The (Sr_Zr–Nb_Zr) defect complex in monoclinic zirconium oxide (P2_1/c, monoclinic) (charge 0, spin 1/2, about C1 symmetry, nucleus: Zr with 7 O at 2.03 to 2.48 Å, 2.04 Å from the atom with the most spin) was studied in HSE06 hybrid DFT (remark: this charge is never the stable one; the isotropic part is numerically unsure by about 3 MHz; the isotropic part lacks core polarization), where its isotropic ⁹¹Zr HFCC equals 15.0 MHz.